Computed values

When the Hf-Mo-W-Cu compound Hf10MoWCu4 in Cmmm is calculated with GGA-PBEsol, the ρ_calc is 13.46 g cm⁻³, the unit-cell parameter a is 6.257 Å, the cell parameter along the b axis is 13.41 Å, the length of lattice vector c is 6.818 Å and the average bond length from Mo to its 14 closest atoms is 3.073 Å.

We ran GGA-PBEsol on AgAu5Ge2 (silver gold germanide) in Amm2 and found that its ρ_calc is 14.93 g cm⁻³, its ⟨dNN⟩ is 2.833 Å, its unit-cell parameter a is 4.878 Å, its cell parameter along the b axis is 5.757 Å, its length of lattice vector c is 9.808 Å and its average bond length from Ag to its 12 closest atoms is 2.901 Å.

When Cu3Sr2S3O2 in Imm2 is calculated with r2SCAN meta-GGA, the ρ_calc is 4.626 g cm⁻³, the ⟨dNN⟩ is 2.253 Å, the unit-cell parameter a is 3.744 Å, the cell parameter along the b axis is 4.500 Å, the length of lattice vector c is 21.05 Å and the average bond length from O to its 2 closest atoms is 2.103 Å.

When the Ti-Mo-Al-Co compound Ti3MoAlCo in Amm2 is calculated with r2SCAN meta-GGA, the ρ_calc is 5.936 g cm⁻³, the ⟨dNN⟩ is 2.649 Å, the unit-cell parameter a is 6.142 Å, the cell parameter along the b axis is 4.454 Å, the length of lattice vector c is 13.31 Å and the average bond length from Al to its 8 closest atoms is 2.753 Å.

We ran HSE06 hybrid DFT on Au2ZnMgRb2Te4 in C222 and found that its ρ_calc is 5.576 g cm⁻³, its ⟨dNN⟩ is 2.890 Å, its unit-cell parameter a is 6.707 Å, its cell parameter along the b axis is 14.94 Å, its length of lattice vector c is 6.926 Å and its average bond length from Mg to its 4 closest atoms is 2.813 Å.

We ran HSE06 hybrid DFT on OsKRbO2F4 in Cm and found that its ρ_calc is 4.740 g cm⁻³ and its lattice angle β of the conventional cell is 92.37 deg.

We ran r2SCAN meta-GGA on Sc6Al2O (scandium aluminum oxide) in Fm-3m and found that its ρ_calc is 3.279 g cm⁻³, its ⟨dNN⟩ is 2.395 Å, its unit-cell parameter a is 8.829 Å and its average bond length from Al to its 12 closest atoms is 3.121 Å.

We ran r2SCAN meta-GGA on the Ir-Sn compound Ir3Sn in P4/mmm and found that its ρ_calc is 18.59 g cm⁻³, its ⟨dNN⟩ is 2.800 Å and its average bond length from Sn to its 8 closest atoms is 2.800 Å.

When MnZn4Ga8 in Immm is calculated with r2SCAN meta-GGA, the ρ_calc is 6.934 g cm⁻³, the ⟨dNN⟩ is 2.671 Å, the unit-cell parameter a is 7.253 Å, the cell parameter along the b axis is 7.499 Å, the length of lattice vector c is 7.698 Å and the average bond length from Ga to its 11 closest atoms is 2.804 Å.

We ran GGA-PBEsol on Al4Ga6P8SbAs in Pm and found that its ρ_calc is 3.792 g cm⁻³, its ⟨dNN⟩ is 2.374 Å, its unit-cell parameter a is 6.777 Å, its cell parameter along the b axis is 3.927 Å, its length of lattice vector c is 16.13 Å and its lattice angle β of the conventional cell is 97.95 deg.

We ran r2SCAN meta-GGA on Cd2Si2AsP3 in C2 and found that its ρ_calc is 4.258 g cm⁻³, its ⟨dNN⟩ is 2.345 Å, its unit-cell parameter a is 12.01 Å, its cell parameter along the b axis is 5.730 Å, its length of lattice vector c is 5.770 Å and its lattice angle β of the conventional cell is 118.2 deg.

When the Sc-Pd-Ga compound Sc3Pd2Ga4 in P-6 is calculated with r2SCAN meta-GGA, the ρ_calc is 6.669 g cm⁻³, the ⟨dNN⟩ is 2.665 Å and the average bond length from Ga to its 4 closest atoms is 2.647 Å.